DFT results

At the SevenNet-0 (machine-learned potential) level, neutral barium on the calcium site (BaCa) in ordered Ba0.875Ca0.125 (Fm-3m) (32-atom cell, Ba-rich) shows an energy of formation of -0.36 eV.
As measured, MnNi3 (Pm-3m) has a band gap of 0 eV (ordered fcc, metallic, no gap). At the vdW-DF level, L12 MnNi3 shows a calculated band gap of 0.00 eV.
According to hybrid DFT (HSE06), a neutral boron vacancy (VB) in CsB3H3 (Fm-3m) (28-atom cell) (remark: doubtful) has a calculated widest band gap in the vicinity of the Fermi level of 1.490 eV.
At the HSE03 level, a neutral copper vacancy (VCu) (next to 8 Cu and 2 Ni) in LaNiCu11 (P-1) (26-atom cell) shows an average DOS within approximately ±0.4 eV of the Fermi level of 0.300 states/eV per atom.
According to hybrid DFT (HSE06), neutral antimony on the titanium site (SbTi) in Hf3Ti2Sb3 (P6_3/mcm) (32-atom cell) has an average DOS within approximately ±0.4 eV of the Fermi level of 0.594 states/eV per atom.
At the rVV10 level, a neutral Xe interstitial in Ti2Cl3I3 (Amm2) (32-atom cell, from the pure elements) shows an energy of formation of 1.70 eV.
According to HISS, the (001) facet of Pb2SeO4F2 (C2/c) (8.3 Å film) has a calculated direct gap Eg,dir of 5.964 eV.
According to DFT (PBEsol), the (100) facet of RbAgO2 (Cmcm) (7.0 Å film) has an IP of 3.99 eV.
According to DFT (r2SCAN), a substitutional arsenic impurity at the selenium site (AsSe) (next to 4 Zn) in HgZn2SeTe2 (P3m1) (1 in 6) (remark: doubtful: the moment doesn't fit the electron count, so bands are partly filled on this k-mesh) has a net spin magnetization integrated over the cell of 0.554 μB and a largest atomic spin magnetic moment of 0.075 μB.
According to hybrid DFT (HSE06), the (110) facet of Ba4CaAg (P4/mmm) (5.8 Å film) has a calculated band gap of 0.00 eV.
At the DFT (PBEsol) level, a substitutional iron impurity at the platinum site (FePt) in Ti3Rh2Pt2 (C2/m) (1 in 8) shows an average DOS within approximately ±0.4 eV of the Fermi level of 0.795 states/eV per atom.
According to r2SCAN+SOC, a neutral niobium vacancy (VNb) (site 2 of 3) in ZrNb3C3 (R3m) (28-atom cell) has an average DOS within approximately ±0.4 eV of the Fermi level of 0.474 states/eV per atom.